{"formula": "F-covered Pd(111) at a coverage of 3.8 F atoms/nm², starting from the clean surface", "case": "0.79 nm^2 surface supercell", "xc": "r2SCAN+rVV10", "remark": "its electronic state is in doubt; r2SCAN+rVV10's magnetism here may be an artefact", "mean atoms-in-molecules (AIM) charge on added F attached to 3 Pd in an fcc hollow [e]": -0.63, "mean fluorine–palladium bond length for added fluorine bound to 3 palladium atoms in a face-centered cubic hollow site [Å]": 2.221}
{"formula": "OH/H-terminated GaN(10-10) (OH on every top Ga, H on every top N) with 8.1 HCl nm⁻² adsorbed", "case": "0.99 nm^2 surface supercell", "xc": "r2SCAN+rVV10", "remark": "a rebuilt layer, which a real surface needn't reach", "mean Bader charge of added Cl bonded to 1 Ga [e]": -0.61, "d(Cl-Ga), mean for added Cl bonded to 1 Ga [Å]": 2.171}
{"formula": "initially bare diamond(100), with symmetric dimers (2×1), after adsorbing 11.9 HF per nm²", "case": "1.01 nm^2 surface supercell", "xc": "r2SCAN+rVV10", "remark": "r2SCAN+rVV10's magnetism here may be an artefact", "mean Bader charge of added H bonded to 1 C [e]": 0.09, "d(H-C), mean for added H bonded to 1 C [Å]": 1.088}
{"formula": "Ge(100)-(2×1) with one OH and one H on each dimer, all OH on the same side of the dimer row, after replacing 1.6 OH per nm² by Cl", "case": "1.28 nm^2 surface supercell", "xc": "r2SCAN+rVV10", "mean Bader charge of added Cl bonded to 1 Ge [e]": -0.56, "d(Cl-Ge), mean for added Cl bonded to 1 Ge [Å]": 2.191}
{"formula": "I-covered Ru(10-10) at a coverage of 4.4 I atoms/nm², starting from the clean surface", "case": "0.92 nm^2 surface supercell", "xc": "r2SCAN+rVV10", "remark": "r2SCAN+rVV10's magnetism here may be an artefact", "mean Bader charge of added I bonded to 2 Ru [e]": -0.22, "d(I-Ru), mean for added I bonded to 2 Ru [Å]": 2.665}
{"formula": "β-Si3N4(10-10) with 4.5 NH2 and 4.5 NH per nm², after replacing 4.5 NH2 per nm² by F", "case": "1.32 nm^2 surface supercell", "xc": "r2SCAN+rVV10", "mean Bader charge of added F bonded to 1 Si [e]": -0.87, "d(F-Si), mean for added F bonded to 1 Si [Å]": 1.587}
{"formula": "initially bare α-Al2O3(1-102), after replacing 6.6 O per nm² by S", "case": "1.22 nm^2 surface supercell", "xc": "r2SCAN+rVV10", "remark": "a rebuilt layer, which a real surface needn't reach", "mean Bader charge of added S bonded to 3 Al [e]": -1.57, "d(S-Al), mean for added S bonded to 3 Al [Å]": 2.341}